When tetragonal GdPS<sub>4</sub> [No. 142] (for T = 600 K) is calculated with DFT-r2SCAN, the cubic forces at classical thermal displacements percent of harmonic is 23, the four phonon percent of heat carrying phonons scattering is 12 and the tunnelling percent of conductivity is 28.

We ran DFT-r2SCAN on La2W3O12 [C2/c] (at 600 K) and found that its cubic forces at classical thermal displacements percent of harmonic is 20, its four phonon percent of heat carrying phonons scattering is 20 and its tunnelling percent of conductivity is 44.